Simulation summary

Q: What does LDA give for selenospinel Rh2CuSe4?
A: The electronic density of states near the Fermi level (within about 0.4 eV) is 0.427 states/eV per atom.

Task: estimate the HISS result for Ga2Pd9Hf in P4/mmm, No. 123 (on the lattice of HfPd9Sn2).
Answer: electronic density of states near the Fermi level (within about 0.4 eV) 0.353 states/eV per atom